- thorium germanide (Th3Ge2) [P4/mbm], (001) in-plane biaxial strain of -0.75%: r2SCAN a 7.938 Å, unit-cell parameter c 4.193 Å, ρ 10.57 g cm⁻³, mean nearest-neighbour distance 2.948 Å, shortest bond length from Th to its first coordination sphere 3.087 Å, maximum distance from Th to its first-shell neighbors 3.596 Å; vs experiment: unstrained Th3Ge2 (Th3Si2 type, P4/mbm): a = 7.971 Å, density 10.54 g/cm³ (X-ray)